Computed values

Formula	Space group	System	Functional	DOS within ~0.4 eV of E_F [states/eV per atom]
orthorhombic Ga1 Sr1 Zn1	Imm2	neutral strontium vacancy (V_Sr) (16-fold site), 24-atom cell	HISS	0.297
CaLa2Zn3	P4/mmm	-	TASK	0.680
Sr2PdGa3	P-6m2	neutral H interstitial, 24-atom cell	r²SCAN	0.489
orthorhombic Hf1 Nb2 O8 Ti1	Pmm2	neutral antisite titanium on the niobium sublattice (Ti_Nb) (site 1 of 2), 24-atom cell	rMS-RPBEl	0.195